Relaxed structures from a DFT study of interstitial Mg in Si (Fd-3m)

They can include metastable forms, forms that only their symmetry keeps from distorting, and reference structures, such as a clean host or a free molecule. Many lattices were held, and may come from another functional. Learned potentials proposed many of the starting structures, and made any amorphous part.

A supercell with the defect (1 Mg and 216 Si atoms, charge +1, net moment 1 μB), relaxed in r2SCAN:
217
Lattice="16.3327 0 0 0 0 16.3327 0 -16.3327 0" pbc="T T T"
Si 0.671 -15.653 0.684
Si 6.127 -15.707 0.679
Si 11.58 -15.657 0.678
Si 3.347 -12.927 0.679
Mg 6.126 -12.928 0.678
Si 8.894 -12.929 0.678
Si 14.29 -12.93 0.68
Si 0.67 -10.204 0.679
Si 6.126 -10.162 0.678
Si 11.577 -10.208 0.681
Si 3.398 -7.476 0.678
Si 8.847 -7.479 0.681
Si 14.289 -7.484 0.679
Si 0.679 -4.764 0.682
Si 6.126 -4.766 0.68
Si 11.571 -4.766 0.68
Si 3.402 -2.051 0.684
Si 8.851 -2.052 0.679
Si 14.291 -2.043 0.682
Si 15.647 -14.29 2.042
Si 12.933 -11.569 2.04
Si 10.229 -8.827 2.032
Si 15.648 -8.842 2.043
Si 2.038 -6.123 2.043
Si 7.487 -6.122 2.041
Si 12.933 -6.122 2.039
Si 4.765 -3.408 2.042
Si 10.213 -3.407 2.043
Si 15.649 -3.406 2.042
Si 2.019 -0.703 2.031
Si 12.932 -0.685 2.044
Si 4.684 -14.371 2.12
Si 10.226 -14.304 2.053
Si 2.023 -11.553 2.053
Si 7.572 -11.483 2.122
Si 4.75 -8.829 2.052
Si 7.502 -0.699 2.053
Si 8.853 -15.658 3.407
Si 14.289 -15.655 3.405
Si 0.669 -12.932 3.406
Si 11.578 -12.93 3.406
Si 3.396 -10.202 3.407
Si 14.29 -10.208 3.403
Si 0.677 -7.485 3.403
Si 6.126 -7.477 3.406
Si 11.578 -7.477 3.407
Si 3.4 -4.766 3.405
Si 8.848 -4.765 3.404
Si 14.289 -4.765 3.405
Si 0.67 -2.053 3.411
Si 6.124 -2.052 3.406
Si 11.57 -2.044 3.404
Si 3.334 -15.72 3.472
Si 6.126 -12.929 3.456
Si 8.919 -10.138 3.483
Si 2.018 -14.28 4.787
Si 7.501 -14.304 4.781
Si 12.931 -14.294 4.767
Si 4.751 -11.554 4.78
Si 10.234 -11.579 4.789
Si 15.648 -11.566 4.767
Si 2.035 -8.842 4.767
Si 7.476 -8.822 4.788
Si 12.933 -8.846 4.764
Si 4.761 -6.124 4.767
Si 10.209 -6.122 4.764
Si 15.651 -6.124 4.764
Si 2.041 -3.407 4.767
Si 7.489 -3.407 4.767
Si 12.93 -3.404 4.765
Si 4.775 -0.703 4.787
Si 10.213 -0.686 4.768
Si 15.648 -0.682 4.767
Si 0.668 -15.658 6.138
Si 6.123 -15.655 6.136
Si 11.57 -15.654 6.126
Si 3.4 -12.932 6.135
Si 8.849 -12.93 6.134
Si 14.289 -12.932 6.127
Si 0.677 -10.208 6.126
Si 6.125 -10.206 6.134
Si 11.58 -10.205 6.135
Si 3.4 -7.486 6.126
Si 8.851 -7.475 6.134
Si 14.291 -7.486 6.125
Si 0.678 -4.766 6.127
Si 6.124 -4.766 6.127
Si 11.569 -4.764 6.125
Si 3.397 -2.053 6.138
Si 8.847 -2.045 6.127
Si 14.289 -2.044 6.127
Si 4.763 -14.291 7.491
Si 10.212 -14.294 7.488
Si 15.648 -14.289 7.491
Si 2.037 -11.566 7.488
Si 7.486 -11.569 7.489
Si 12.934 -11.569 7.49
Si 4.761 -8.843 7.487
Si 10.209 -8.846 7.487
Si 15.65 -8.845 7.486
Si 2.04 -6.124 7.486
Si 7.486 -6.121 7.49
Si 12.93 -6.125 7.485
Si 4.766 -3.407 7.491
Si 10.21 -3.405 7.486
Si 15.651 -3.403 7.487
Si 2.04 -0.682 7.491
Si 7.489 -0.685 7.488
Si 12.93 -0.681 7.487
Si 8.849 -15.655 8.847
Si 14.29 -15.655 8.849
Si 0.679 -12.93 8.849
Si 6.125 -12.93 8.849
Si 11.57 -12.931 8.847
Si 3.399 -10.206 8.847
Si 8.847 -10.208 8.847
Si 14.29 -10.208 8.847
Si 0.678 -7.484 8.846
Si 6.124 -7.485 8.847
Si 11.57 -7.486 8.847
Si 3.4 -4.764 8.848
Si 8.848 -4.766 8.847
Si 14.289 -4.766 8.848
Si 6.125 -2.044 8.849
Si 11.571 -2.044 8.846
Si 3.401 -15.654 8.851
Si 0.678 -2.043 8.85
Si 2.039 -14.29 10.208
Si 7.488 -14.29 10.204
Si 12.934 -14.289 10.204
Si 4.764 -11.566 10.204
Si 10.212 -11.565 10.204
Si 15.648 -11.566 10.204
Si 2.04 -8.843 10.204
Si 7.489 -8.842 10.204
Si 12.931 -8.845 10.206
Si 4.766 -6.12 10.204
Si 10.211 -6.124 10.206
Si 15.652 -6.124 10.208
Si 2.042 -3.402 10.209
Si 7.489 -3.407 10.204
Si 12.932 -3.403 10.208
Si 4.764 -0.683 10.207
Si 10.212 -0.682 10.204
Si 15.653 -0.68 10.209
Si 0.68 -15.651 11.569
Si 6.129 -15.655 11.56
Si 11.581 -15.659 11.559
Si 3.4 -12.926 11.56
Si 8.849 -12.931 11.559
Si 14.291 -12.929 11.567
Si 0.669 -10.2 11.557
Si 6.123 -10.205 11.559
Si 11.571 -10.208 11.565
Si 3.396 -7.474 11.558
Si 8.847 -7.483 11.566
Si 14.288 -7.484 11.567
Si 0.679 -4.762 11.568
Si 6.126 -4.764 11.567
Si 11.571 -4.766 11.568
Si 8.855 -2.053 11.558
Si 3.403 -2.042 11.57
Si 14.293 -2.043 11.569
Si 4.754 -14.301 12.911
Si 10.23 -14.282 12.906
Si 15.65 -14.291 12.926
Si 2.016 -11.575 12.904
Si 7.502 -11.553 12.911
Si 12.932 -11.565 12.925
Si 4.772 -8.825 12.907
Si 10.213 -8.841 12.922
Si 15.649 -8.843 12.928
Si 2.04 -6.119 12.928
Si 7.49 -6.123 12.926
Si 12.932 -6.124 12.929
Si 4.764 -3.405 12.926
Si 10.212 -3.406 12.928
Si 15.653 -3.402 12.93
Si 2.039 -0.683 12.926
Si 7.48 -0.706 12.904
Si 12.935 -0.682 12.928
Si 8.919 -15.731 14.22
Si 6.128 -12.927 14.243
Si 3.323 -10.136 14.22
Si 3.4 -15.655 14.286
Si 14.293 -15.654 14.29
Si 0.671 -12.926 14.289
Si 11.578 -12.932 14.288
Si 8.852 -10.203 14.285
Si 14.289 -10.206 14.289
Si 0.669 -7.472 14.286
Si 6.122 -7.477 14.289
Si 11.57 -7.485 14.29
Si 3.401 -4.762 14.29
Si 8.849 -4.766 14.29
Si 14.291 -4.764 14.291
Si 6.129 -2.051 14.289
Si 11.583 -2.053 14.286
Si 0.68 -2.042 14.293
Si 7.571 -14.372 15.566
Si 2.024 -14.301 15.636
Si 10.224 -11.554 15.635
Si 4.682 -11.483 15.566
Si 7.5 -8.831 15.635
Si 12.931 -8.843 15.648
Si 10.212 -6.124 15.649
Si 4.754 -0.697 15.637
Si 12.934 -14.291 15.65
Si 15.648 -11.567 15.651
Si 2.015 -8.82 15.66
Si 4.764 -6.121 15.65
Si 15.648 -6.119 15.652
Si 2.039 -3.404 15.651
Si 7.489 -3.407 15.652
Si 12.936 -3.407 15.652
Si 10.235 -0.707 15.661
Si 15.651 -0.683 15.651

A supercell with the defect (1 Mg and 64 Si atoms, charge +1, net moment 1 μB), relaxed in r2SCAN:
65
Lattice="10.8884 0 0 0 0 10.8885 0 -10.8885 0" pbc="T T T"
Si 0.682 -10.21 0.681
Si 6.134 -10.169 0.671
Si 3.4 -7.485 0.68
Si 8.845 -7.485 0.681
Si 0.682 -4.766 0.68
Si 6.125 -4.817 0.681
Si 3.349 -2.041 0.68
Mg 6.118 -2.047 0.688
Si 8.886 -2.033 0.671
Si 4.76 -8.835 2.043
Si 10.222 -8.833 2.029
Si 2.022 -6.144 2.028
Si 10.22 -3.406 2.043
Si 2.031 -0.667 2.05
Si 7.5 -6.135 2.05
Si 4.676 -3.49 2.128
Si 7.568 -0.598 2.113
Si 3.4 -10.204 3.403
Si 0.676 -7.49 3.411
Si 6.123 -7.486 3.404
Si 8.851 -4.766 3.404
Si 0.68 -2.043 3.405
Si 8.905 -10.151 3.475
Si 3.328 -4.838 3.478
Si 6.125 -2.042 3.456
Si 2.044 -8.844 4.761
Si 7.479 -8.826 4.78
Si 4.778 -6.145 4.784
Si 10.211 -6.123 4.761
Si 2.022 -3.389 4.784
Si 7.5 -3.412 4.773
Si 4.755 -0.666 4.773
Si 10.229 -0.688 4.78
Si 0.684 -10.205 6.12
Si 6.124 -10.209 6.122
Si 3.394 -7.489 6.129
Si 8.849 -7.483 6.12
Si 0.677 -4.772 6.129
Si 6.125 -4.766 6.125
Si 3.4 -2.041 6.125
Si 8.845 -2.042 6.123
Si 4.776 -8.832 7.471
Si 10.218 -8.837 7.474
Si 2.044 -6.122 7.483
Si 7.481 -6.141 7.465
Si 4.762 -3.405 7.473
Si 10.223 -3.39 7.47
Si 2.025 -0.685 7.464
Si 7.504 -0.662 7.469
Si 8.855 -10.2 8.838
Si 3.331 -10.15 8.789
Si 0.683 -7.483 8.843
Si 6.125 -7.484 8.848
Si 3.402 -4.764 8.843
Si 8.905 -4.834 8.79
Si 0.682 -2.041 8.848
Si 6.134 -2.032 8.808
Si 7.567 -3.473 10.126
Si 4.693 -0.598 10.126
Si 2.024 -8.825 10.214
Si 7.504 -8.832 10.189
Si 4.756 -6.134 10.193
Si 10.23 -6.142 10.214
Si 2.032 -3.41 10.193
Si 10.223 -0.662 10.189

A supercell with the defect (1 Mg and 216 Si atoms, charge +1, net moment 1 μB), relaxed in PBEsol:
217
Lattice="16.3327 0 0 0 0 16.3327 0 -16.3327 0" pbc="T T T"
Si 0.67 -15.652 0.683
Si 6.127 -15.705 0.68
Si 11.58 -15.656 0.679
Si 3.349 -12.928 0.679
Mg 6.125 -12.928 0.678
Si 8.892 -12.929 0.677
Si 14.289 -12.929 0.68
Si 0.669 -10.205 0.68
Si 6.126 -10.163 0.677
Si 11.578 -10.209 0.681
Si 3.398 -7.475 0.678
Si 8.846 -7.477 0.681
Si 14.289 -7.484 0.68
Si 0.679 -4.764 0.682
Si 6.126 -4.766 0.68
Si 11.571 -4.766 0.68
Si 3.403 -2.052 0.683
Si 8.85 -2.052 0.68
Si 14.29 -2.043 0.682
Si 15.647 -14.29 2.042
Si 12.933 -11.569 2.041
Si 10.23 -8.825 2.028
Si 15.649 -8.842 2.043
Si 2.037 -6.123 2.044
Si 7.487 -6.122 2.041
Si 12.933 -6.122 2.039
Si 4.765 -3.408 2.042
Si 10.213 -3.406 2.043
Si 15.648 -3.407 2.041
Si 2.016 -0.705 2.028
Si 12.932 -0.685 2.044
Si 4.676 -14.378 2.127
Si 10.225 -14.304 2.052
Si 2.023 -11.553 2.054
Si 7.576 -11.478 2.127
Si 4.75 -8.83 2.051
Si 7.502 -0.698 2.054
Si 8.854 -15.659 3.408
Si 14.289 -15.655 3.406
Si 0.669 -12.931 3.405
Si 11.579 -12.931 3.404
Si 3.395 -10.201 3.408
Si 14.29 -10.207 3.405
Si 0.677 -7.485 3.404
Si 6.125 -7.477 3.404
Si 11.578 -7.477 3.408
Si 3.4 -4.766 3.406
Si 8.848 -4.765 3.404
Si 14.289 -4.766 3.406
Si 0.668 -2.054 3.411
Si 6.124 -2.053 3.405
Si 11.57 -2.045 3.404
Si 3.325 -15.729 3.48
Si 6.125 -12.93 3.454
Si 8.925 -10.131 3.489
Si 2.015 -14.277 4.789
Si 7.501 -14.305 4.779
Si 12.931 -14.294 4.768
Si 4.75 -11.554 4.779
Si 10.236 -11.583 4.79
Si 15.649 -11.565 4.768
Si 2.035 -8.841 4.769
Si 7.472 -8.82 4.79
Si 12.933 -8.845 4.764
Si 4.761 -6.124 4.767
Si 10.21 -6.122 4.764
Si 15.651 -6.125 4.765
Si 2.04 -3.406 4.766
Si 7.49 -3.406 4.768
Si 12.93 -3.404 4.765
Si 4.778 -0.706 4.789
Si 10.214 -0.687 4.769
Si 15.648 -0.682 4.766
Si 0.667 -15.658 6.139
Si 6.123 -15.655 6.136
Si 11.57 -15.655 6.127
Si 3.4 -12.932 6.136
Si 8.847 -12.931 6.134
Si 14.289 -12.931 6.126
Si 0.678 -10.208 6.127
Si 6.125 -10.208 6.134
Si 11.581 -10.204 6.135
Si 3.4 -7.486 6.127
Si 8.851 -7.475 6.135
Si 14.29 -7.486 6.126
Si 0.678 -4.766 6.127
Si 6.124 -4.766 6.126
Si 11.569 -4.764 6.126
Si 3.396 -2.054 6.138
Si 8.847 -2.044 6.127
Si 14.289 -2.044 6.128
Si 4.764 -14.291 7.491
Si 10.212 -14.294 7.487
Si 15.647 -14.288 7.491
Si 2.037 -11.566 7.488
Si 7.486 -11.569 7.489
Si 12.934 -11.569 7.49
Si 4.762 -8.843 7.487
Si 10.21 -8.845 7.486
Si 15.65 -8.845 7.486
Si 2.04 -6.124 7.486
Si 7.486 -6.121 7.49
Si 12.93 -6.125 7.485
Si 4.766 -3.408 7.491
Si 10.21 -3.404 7.487
Si 15.652 -3.403 7.487
Si 2.04 -0.682 7.491
Si 7.489 -0.684 7.488
Si 12.931 -0.682 7.487
Si 8.849 -15.655 8.847
Si 14.29 -15.655 8.849
Si 0.679 -12.93 8.849
Si 6.125 -12.93 8.848
Si 11.57 -12.931 8.847
Si 3.4 -10.206 8.847
Si 8.848 -10.207 8.847
Si 14.289 -10.208 8.848
Si 0.678 -7.484 8.846
Si 6.124 -7.485 8.847
Si 11.569 -7.485 8.848
Si 3.399 -4.765 8.848
Si 8.847 -4.766 8.848
Si 14.29 -4.766 8.848
Si 0.679 -2.044 8.85
Si 6.125 -2.043 8.849
Si 11.571 -2.044 8.846
Si 3.4 -15.654 8.85
Si 2.039 -14.291 10.207
Si 7.488 -14.29 10.203
Si 12.935 -14.288 10.204
Si 4.765 -11.566 10.203
Si 10.213 -11.565 10.204
Si 15.648 -11.566 10.204
Si 2.04 -8.843 10.204
Si 7.49 -8.842 10.204
Si 12.931 -8.844 10.206
Si 4.767 -6.12 10.204
Si 10.211 -6.124 10.206
Si 15.652 -6.124 10.208
Si 2.042 -3.402 10.209
Si 7.488 -3.406 10.204
Si 12.932 -3.403 10.208
Si 4.763 -0.683 10.207
Si 10.212 -0.682 10.204
Si 15.653 -0.68 10.209
Si 0.68 -15.652 11.569
Si 6.128 -15.654 11.559
Si 11.581 -15.659 11.558
Si 3.401 -12.926 11.559
Si 8.849 -12.93 11.558
Si 14.291 -12.929 11.567
Si 0.669 -10.2 11.556
Si 6.124 -10.206 11.558
Si 11.572 -10.208 11.566
Si 3.396 -7.474 11.558
Si 8.847 -7.483 11.566
Si 14.289 -7.484 11.567
Si 0.679 -4.762 11.568
Si 6.126 -4.764 11.567
Si 11.571 -4.766 11.567
Si 8.855 -2.053 11.557
Si 3.403 -2.042 11.569
Si 14.293 -2.043 11.568
Si 4.754 -14.3 12.912
Si 10.233 -14.279 12.905
Si 15.651 -14.291 12.925
Si 2.014 -11.578 12.901
Si 7.502 -11.552 12.912
Si 12.933 -11.565 12.925
Si 4.775 -8.822 12.905
Si 10.215 -8.84 12.922
Si 15.649 -8.843 12.928
Si 2.04 -6.119 12.928
Si 7.49 -6.122 12.925
Si 12.932 -6.123 12.928
Si 4.764 -3.404 12.926
Si 10.212 -3.406 12.928
Si 15.653 -3.402 12.93
Si 2.039 -0.683 12.926
Si 7.477 -0.707 12.902
Si 12.935 -0.682 12.928
Si 8.926 -15.737 14.214
Si 6.128 -12.926 14.245
Si 3.316 -10.129 14.213
Si 3.399 -15.655 14.286
Si 14.293 -15.654 14.289
Si 0.67 -12.926 14.29
Si 11.58 -12.932 14.29
Si 8.853 -10.202 14.284
Si 14.289 -10.206 14.289
Si 0.669 -7.472 14.285
Si 6.123 -7.476 14.29
Si 11.571 -7.484 14.29
Si 3.401 -4.762 14.29
Si 8.849 -4.766 14.29
Si 14.291 -4.764 14.291
Si 6.129 -2.051 14.29
Si 11.583 -2.054 14.286
Si 0.68 -2.042 14.292
Si 7.576 -14.378 15.56
Si 2.025 -14.301 15.636
Si 10.224 -11.554 15.635
Si 4.676 -11.477 15.56
Si 7.5 -8.831 15.635
Si 12.932 -8.843 15.648
Si 10.212 -6.124 15.649
Si 4.754 -0.697 15.637
Si 12.935 -14.292 15.651
Si 15.648 -11.567 15.651
Si 2.013 -8.818 15.663
Si 4.763 -6.12 15.65
Si 15.648 -6.119 15.652
Si 2.039 -3.404 15.65
Si 7.488 -3.407 15.651
Si 12.936 -3.407 15.652
Si 10.237 -0.709 15.664
Si 15.651 -0.683 15.65

A supercell with the defect (1 Mg and 216 Si atoms, charge +1, net moment 1 μB), relaxed in RPBE:
217
Lattice="16.3327 0 0 0 0 16.3327 0 -16.3327 0" pbc="T T T"
Si 0.67 -15.652 0.683
Si 6.127 -15.705 0.679
Si 11.579 -15.656 0.678
Si 3.349 -12.927 0.679
Mg 6.126 -12.928 0.678
Si 8.892 -12.929 0.677
Si 14.289 -12.929 0.68
Si 0.669 -10.205 0.679
Si 6.126 -10.163 0.677
Si 11.577 -10.208 0.681
Si 3.398 -7.476 0.678
Si 8.847 -7.478 0.681
Si 14.289 -7.484 0.68
Si 0.679 -4.764 0.682
Si 6.126 -4.766 0.68
Si 11.571 -4.766 0.68
Si 3.403 -2.052 0.683
Si 8.85 -2.052 0.68
Si 14.291 -2.043 0.682
Si 15.647 -14.29 2.042
Si 12.933 -11.568 2.041
Si 10.23 -8.825 2.03
Si 15.649 -8.842 2.043
Si 2.038 -6.123 2.044
Si 7.487 -6.122 2.041
Si 12.934 -6.121 2.04
Si 4.765 -3.408 2.042
Si 10.213 -3.406 2.043
Si 15.648 -3.407 2.041
Si 2.017 -0.705 2.029
Si 12.932 -0.685 2.044
Si 4.677 -14.378 2.126
Si 10.225 -14.304 2.052
Si 2.023 -11.553 2.053
Si 7.577 -11.478 2.127
Si 4.751 -8.83 2.051
Si 7.502 -0.698 2.053
Si 8.853 -15.658 3.407
Si 14.289 -15.655 3.405
Si 0.669 -12.931 3.405
Si 11.579 -12.93 3.405
Si 3.396 -10.202 3.407
Si 14.29 -10.207 3.404
Si 0.678 -7.485 3.404
Si 6.125 -7.477 3.404
Si 11.579 -7.477 3.408
Si 3.4 -4.766 3.405
Si 8.848 -4.765 3.404
Si 14.29 -4.765 3.406
Si 0.669 -2.054 3.411
Si 6.124 -2.053 3.405
Si 11.57 -2.045 3.404
Si 3.327 -15.728 3.479
Si 6.125 -12.93 3.454
Si 8.924 -10.132 3.49
Si 2.016 -14.278 4.789
Si 7.5 -14.305 4.779
Si 12.931 -14.293 4.768
Si 4.75 -11.555 4.779
Si 10.236 -11.582 4.791
Si 15.649 -11.566 4.768
Si 2.036 -8.842 4.768
Si 7.473 -8.82 4.79
Si 12.933 -8.845 4.764
Si 4.762 -6.124 4.767
Si 10.21 -6.122 4.764
Si 15.651 -6.125 4.765
Si 2.04 -3.406 4.766
Si 7.49 -3.406 4.768
Si 12.93 -3.404 4.765
Si 4.777 -0.705 4.788
Si 10.213 -0.686 4.768
Si 15.648 -0.682 4.766
Si 0.668 -15.658 6.139
Si 6.123 -15.654 6.136
Si 11.57 -15.654 6.127
Si 3.4 -12.932 6.136
Si 8.848 -12.93 6.134
Si 14.289 -12.931 6.127
Si 0.678 -10.208 6.127
Si 6.125 -10.208 6.134
Si 11.581 -10.204 6.136
Si 3.4 -7.486 6.127
Si 8.851 -7.474 6.135
Si 14.291 -7.486 6.126
Si 0.678 -4.766 6.127
Si 6.124 -4.766 6.126
Si 11.569 -4.764 6.126
Si 3.397 -2.054 6.138
Si 8.847 -2.044 6.127
Si 14.289 -2.044 6.128
Si 4.764 -14.291 7.491
Si 10.212 -14.294 7.487
Si 15.647 -14.288 7.491
Si 2.038 -11.566 7.488
Si 7.486 -11.569 7.489
Si 12.934 -11.569 7.49
Si 4.761 -8.843 7.487
Si 10.209 -8.846 7.487
Si 15.651 -8.845 7.486
Si 2.04 -6.124 7.487
Si 7.486 -6.121 7.49
Si 12.93 -6.125 7.485
Si 4.766 -3.408 7.491
Si 10.21 -3.404 7.486
Si 15.652 -3.403 7.487
Si 2.04 -0.682 7.491
Si 7.489 -0.684 7.488
Si 12.931 -0.682 7.487
Si 8.849 -15.655 8.847
Si 14.291 -15.655 8.849
Si 0.679 -12.93 8.849
Si 6.125 -12.93 8.848
Si 11.571 -12.931 8.847
Si 3.4 -10.206 8.847
Si 8.848 -10.208 8.847
Si 14.289 -10.207 8.848
Si 0.678 -7.484 8.846
Si 6.125 -7.485 8.847
Si 11.569 -7.486 8.848
Si 3.4 -4.764 8.848
Si 8.848 -4.765 8.848
Si 14.29 -4.766 8.848
Si 0.679 -2.044 8.85
Si 6.125 -2.043 8.849
Si 11.571 -2.044 8.846
Si 3.4 -15.654 8.85
Si 2.039 -14.291 10.207
Si 7.488 -14.29 10.204
Si 12.935 -14.289 10.204
Si 4.764 -11.566 10.204
Si 10.213 -11.566 10.204
Si 15.648 -11.566 10.204
Si 2.04 -8.843 10.204
Si 7.49 -8.842 10.205
Si 12.931 -8.845 10.206
Si 4.766 -6.12 10.204
Si 10.211 -6.124 10.206
Si 15.652 -6.124 10.208
Si 2.042 -3.402 10.209
Si 7.488 -3.407 10.204
Si 12.931 -3.403 10.208
Si 4.763 -0.683 10.207
Si 10.212 -0.682 10.204
Si 15.653 -0.68 10.209
Si 0.68 -15.652 11.569
Si 6.128 -15.654 11.559
Si 11.581 -15.659 11.558
Si 3.4 -12.927 11.559
Si 8.849 -12.931 11.559
Si 14.291 -12.929 11.567
Si 0.669 -10.2 11.556
Si 6.124 -10.206 11.559
Si 11.571 -10.208 11.566
Si 3.396 -7.473 11.558
Si 8.847 -7.484 11.566
Si 14.289 -7.484 11.567
Si 0.679 -4.762 11.568
Si 6.126 -4.764 11.567
Si 11.571 -4.766 11.567
Si 8.855 -2.053 11.557
Si 3.403 -2.042 11.569
Si 14.293 -2.043 11.568
Si 4.754 -14.3 12.912
Si 10.232 -14.28 12.905
Si 15.651 -14.291 12.925
Si 2.014 -11.577 12.902
Si 7.502 -11.553 12.911
Si 12.932 -11.565 12.926
Si 4.774 -8.823 12.905
Si 10.214 -8.841 12.923
Si 15.649 -8.843 12.928
Si 2.04 -6.119 12.928
Si 7.489 -6.123 12.926
Si 12.932 -6.123 12.928
Si 4.764 -3.404 12.926
Si 10.212 -3.406 12.928
Si 15.653 -3.402 12.93
Si 2.039 -0.683 12.927
Si 7.478 -0.707 12.902
Si 12.935 -0.682 12.928
Si 8.926 -15.738 14.213
Si 6.128 -12.926 14.245
Si 3.315 -10.129 14.213
Si 3.4 -15.654 14.286
Si 14.293 -15.654 14.289
Si 0.67 -12.927 14.289
Si 11.579 -12.932 14.29
Si 8.852 -10.203 14.285
Si 14.289 -10.206 14.289
Si 0.668 -7.472 14.286
Si 6.123 -7.477 14.289
Si 11.571 -7.484 14.29
Si 3.401 -4.762 14.29
Si 8.849 -4.766 14.29
Si 14.291 -4.764 14.291
Si 6.129 -2.051 14.289
Si 11.583 -2.054 14.286
Si 0.68 -2.042 14.292
Si 7.577 -14.378 15.56
Si 2.025 -14.301 15.637
Si 10.224 -11.555 15.636
Si 4.676 -11.477 15.559
Si 7.5 -8.831 15.636
Si 12.931 -8.843 15.649
Si 10.212 -6.124 15.649
Si 4.754 -0.697 15.637
Si 12.934 -14.292 15.65
Si 15.648 -11.567 15.651
Si 2.013 -8.818 15.662
Si 4.763 -6.121 15.65
Si 15.648 -6.119 15.652
Si 2.039 -3.404 15.65
Si 7.488 -3.407 15.651
Si 12.936 -3.407 15.652
Si 10.237 -0.709 15.662
Si 15.651 -0.683 15.65
